r²SCAN+rVV10 predicts that an F atom (bonded to 3 Ru of the surface) of adsorbed atomic F on uncovered (0001) face of ruthenium (coverage 0.99 × 10¹⁴ cm⁻²) has a shortest bond length F-Ru (to the surface) of 2.22 Å, a longest bond length F-Ru (to the surface) of 2.26 Å and a height above the adsorbate-free surface's top heavy atom of 1.6 Å.